Computed values

At the PBEsol level, rhombohedral CuGeNS (No. 160) shows a reflectivity R(λ = 589 nm) of 47.38 %, an optical constant k at λ = 589 nm of 2.594 and a refractive index at 193 nm of 1.234. According to SevenNet-l3i5 (machine-learned potential), orthorhombic Ag$_{2}$CdSnS$_{4}$ (No. 40) (remark: without LO-TO splitting) has a top zone-centre optical mode of 327 cm-1. At the TM level, tetragonal In$_{5}$Sn$_{3}$ (No. 123) (remark: doubtful) shows a DOS near E$_{F}$ (about ±0.2 eV) of 0.432 states/eV per atom. At the PET-OMat-S (machine-learned potential) level, monoclinic Nb$_{4}$W$_{5}$ (No. 12) shows an E$_{form}$ of -0.03 eV/atom. According to GFN1-xTB (tight binding), monoclinic TaPt$_{7}$ (No. 12) has a bulk modulus B$_{0}$ of 199 GPa. At the r2SCAN level, monoclinic Sr$_{2}$GaP$_{2}$O$_{8}$F$_{2}$ (No. 14) (+0.75% biaxial strain in the (001) plane) shows a unit-cell parameter a of 8.210 Å, a cell length b of 7.350 Å, a cell parameter along the c axis of 13.41 Å, a calculated density of 4.053 g/cm³, an average nearest-neighbor distance ⟨d$_{NN}$⟩ of 1.732 Å and a smallest first-neighbour distance of gallium of 1.874 Å. According to r2SCAN, monoclinic NbWGe$_{2}$Si$_{2}$ (No. 12) (+0.8% biaxial strain in the (001) plane) has a longest Nb bond length in the first coordination shell of 2.742 Å and a lattice strain perpendicular to the (001) planes of -0.475 %. According to r2SCAN, PdNiIn2Bi (P3m1) (+1.5% biaxial strain in the (10-10) plane) has a cell parameter along the c axis of 6.019 Å, a calculated density of 9.596 g/cm³, an average nearest-neighbor distance ⟨d$_{NN}$⟩ of 2.746 Å, a smallest first-neighbour distance of indium of 2.718 Å, a longest In bond length in the first coordination shell of 3.311 Å and a lattice strain perpendicular to the (10$\bar{1}$0) planes of -1.901 %.